Relaxed structures from a DFT study of these cases:
- tris(methylcyclopentadienyl)yttrium adsorbed on amorphous SiO2 with 4.1 OH per nm²
- the reaction O-H* + Y(MeCp)3 → O-Y(MeCp)2* + MeCpH (Y(MeCp)3 = tris(methylcyclopentadienyl)yttrium) on amorphous SiO2 with 4.1 OH per nm²

They can include metastable forms and reference structures, such as a clean host or a free molecule. Learned potentials proposed many of the starting structures, and made any amorphous part.

A slab (C12H25O60Si29Y), relaxed in r2SCAN+rVV10 with the first 34 atoms held:
127
Lattice="12.0481 0 0 -0.1842 12.0409 0 0 0 32.5" pbc="T T F"
H 6.495 8.504 6
H 1.397 2.37 6.221
H 5.891 4.253 6.189
H 11.44 11.547 6.236
O 0.269 11.59 6.618
O 0.771 2.226 6.933
O 8.161 3.645 7.092
H 10.634 4.226 7.212
Si 6.606 3.958 7.436
Si 6.571 8.685 7.449
Si 0.771 0.764 7.654
O 7.192 10.182 7.744
H 2.94 4.14 7.884
Si 9.444 3.98 8.027
O 5.941 2.668 8.148
O 7.549 7.546 8.092
O 5.076 8.57 8.086
O 2.237 0.405 8.21
O 6.488 5.182 8.481
O 9.145 0.083 8.704
O 11.695 0.874 8.784
O 9.067 5.368 8.81
O 3.884 10.753 8.875
O 9.703 2.679 8.951
Si 7.654 6.183 8.968
Si 7.948 10.878 9.001
Si 3.326 0.06 9.347
Si 10.2 1.178 9.301
Si 4.285 9.267 9.312
O 8.806 9.659 9.647
O 2.968 8.441 9.835
O 6.863 11.426 10.101
O 5.329 9.28 10.562
O 2.308 11.819 10.685
Si 3.021 4.294 9.32
O 3.022 5.891 9.439
O 4.467 1.165 9.657
Si 5.357 2.515 9.662
O 4.387 3.752 9.987
O 1.813 3.573 10.122
O 7.318 6.418 10.535
Si 2.845 7.013 10.553
O 6.517 2.61 10.798
O 10.336 1.099 10.901
O 1.385 6.764 11.224
Si 9.179 9.49 11.237
O 11.722 3.293 11.481
Si 1.287 3.3 11.631
O 4.121 7.02 11.569
O 10.627 10.047 11.632
O 9.017 3.205 11.701
O 8.991 7.967 11.715
Si 7.085 11.499 11.705
Si 10.434 2.4 11.874
Si 4.953 8.391 11.906
Si 7.607 2.447 11.982
Si 7.652 7.081 11.964
Si 1.995 0.262 12.144
O 7.938 0.868 12.073
O 8.131 10.354 12.111
O 1.922 1.901 12.194
O 0.331 11.76 12.413
O 6.394 7.979 12.495
O 1.706 4.563 12.597
Si 1.166 6.105 12.694
O 5.828 11.326 12.709
O 3.962 9.244 12.849
Si 11.36 10.642 12.953
O 7.945 6.04 13.16
O 11.713 6.067 13.318
O 2.756 11.603 13.271
O 10.668 1.936 13.373
O 7.131 2.814 13.491
O 1.923 7.203 13.636
O 0.089 9.345 13.557
Si 3.352 10.25 13.959
O 10.381 11.399 14.025
Si 1.125 8.419 14.4
Si 5.935 11.281 14.355
H 2.174 2.423 14.536
Si 10.381 0.919 14.606
H 8.041 10.534 14.601
Si 8.263 6.413 14.722
Si 7.355 1.893 14.825
Si 11.22 6.459 14.831
O 9.746 7.093 14.766
O 6.219 0.751 14.898
O 8.78 1.153 14.934
O 2.272 9.452 14.881
O 7.139 10.313 14.863
O 4.568 10.665 14.93
H 7.07 8.3 15.142
H 2.183 5.006 15.29
O 7.162 7.369 15.39
C 2.245 2.791 15.548
O 0.202 7.568 15.453
O 8.471 5.07 15.607
O 11.127 5.08 15.745
O 11.306 1.323 15.807
H 7.795 4.393 15.816
C 2.231 4.148 15.945
H 10.159 4.921 15.903
H 1.752 0.046 16.03
O 7.094 2.889 16.1
H 3.445 0.133 16.527
H 6.224 2.839 16.507
C 2.372 1.987 16.708
C 2.438 0.493 16.753
Y -0.018 3.068 16.912
C 2.342 4.197 17.351
H 2.17 0.113 17.741
H 8.841 3.195 17.666
C 2.432 2.863 17.82
H 2.37 5.091 17.957
C 9.755 3.185 18.239
H 10.132 1.012 18.511
H 10.214 5.352 18.524
C 10.419 2.034 18.709
C 10.481 4.317 18.691
H 2.537 2.555 18.85
C 11.564 2.453 19.423
C 11.598 3.874 19.431
H 0.585 5.732 19.755
H 0.225 1.808 19.923
H 1.503 4.302 20.238
C 0.503 4.736 20.194
H 0.163 4.863 21.226
